Formula & Symmetry & System & Theory & Result \\
\hline
rock-salt ThN & Fm-3m, no. 225 & wavelength: 633, thickness: 10 & r2SCAN meta-GGA & contrast of the reflectance between polarisations at 633 nm 0 points \\
PdNa₂P & Cmcm, no. 63 & - & r2SCAN meta-GGA & contrast of the reflectance between polarisations at 633 nm 31 points \\
Sc₃Se₂S & Immm, no. 71 & - & r2SCAN meta-GGA & contrast of the reflectance between polarisations at 633 nm 13 points; mean ε2 of the transitions between bands from 800 to 2500 nm 17.6; mean absorption of a small sphere in water from 700 to 1350 nm 7.8 μm² per μm³; mean absorption of a small sphere in water from 400 to 700 nm 38.4 μm² per μm³ \\
Hf₄MgN₅ & I4/m, no. 87 & - & r2SCAN meta-GGA & contrast of the reflectance between polarisations at 633 nm 18 points \\
TiOF & P4/mmm, no. 123 & - & r2SCAN meta-GGA & contrast of the reflectance between polarisations at 633 nm 83 points \\
RbCu4Se3 & P4/mmm & - & r2SCAN+rVV10 & contrast of the reflectance between polarisations at 633 nm 0 points; redness a* less yellowness b* -2.5 \\
AgTe₃ & Im-3m, no. 229 & - & r2SCAN+rVV10 & contrast of the reflectance between polarisations at 633 nm 0 points; mean ε2 of the transitions between bands from 800 to 2500 nm 36.4; mean absorption of a small sphere in water from 700 to 1350 nm 1.3 μm² per μm³; mean absorption of a small sphere in water from 400 to 700 nm 37.4 μm² per μm³ \\
PtMgLiGe & F-43m, no. 216 & wavelength: 633, thickness: 10 & DFT (PBEsol) & contrast of the reflectance between polarisations at 633 nm 0 points; redness a* less yellowness b* 15.1 \\
La₄SbTe₂ & I-42d, no. 122 & wavelength: 633, thickness: 10 & DFT (PBEsol) & contrast of the reflectance between polarisations at 633 nm 1 points; redness a* less yellowness b* 7.2 \\
Sr6BiO8 & Fm-3m & - & r2SCAN meta-GGA & contrast of the reflectance between polarisations at 633 nm 0 points; mean ε2 of the transitions between bands from 800 to 2500 nm 0.0; mean absorption of a small sphere in water from 700 to 1350 nm 0.237 μm² per μm³; mean absorption of a small sphere in water from 400 to 700 nm 2.7 μm² per μm³ \\
Y₅S₆ & C2/m, no. 12 & - & r2SCAN+rVV10 & contrast of the reflectance between polarisations at 633 nm 14 points; mean ε2 of the transitions between bands from 800 to 2500 nm 7.4; mean absorption of a small sphere in water from 700 to 1350 nm 23.5 μm² per μm³; mean absorption of a small sphere in water from 400 to 700 nm 23.4 μm² per μm³ \\
La₃PTe₂ & C2/m, no. 12 & - & r2SCAN meta-GGA & contrast of the reflectance between polarisations at 633 nm 2 points; mean ε2 of the transitions between bands from 800 to 2500 nm 10.1; mean absorption of a small sphere in water from 700 to 1350 nm 20.4 μm² per μm³; mean absorption of a small sphere in water from 400 to 700 nm 8.4 μm² per μm³ \\
TlHo₃N & Pm-3m, no. 221 & - & r2SCAN meta-GGA & contrast of the reflectance between polarisations at 633 nm 0 points \\
V₄RbO₁₀ & C2/m, no. 12 & - & r2SCAN meta-GGA & contrast of the reflectance between polarisations at 633 nm 7 points; redness a* less yellowness b* 2.7 \\
Ba₆Sb₃O₂ & I4/mmm, no. 139 & - & r2SCAN meta-GGA & contrast of the reflectance between polarisations at 633 nm 1 points \\
Y₅Se₇ & C2/m, no. 12 & - & r2SCAN+rVV10 & contrast of the reflectance between polarisations at 633 nm 6 points; mean ε2 of the transitions between bands from 800 to 2500 nm 3.6; mean absorption of a small sphere in water from 700 to 1350 nm 7.1 μm² per μm³; mean absorption of a small sphere in water from 400 to 700 nm 1.9 μm² per μm³ \\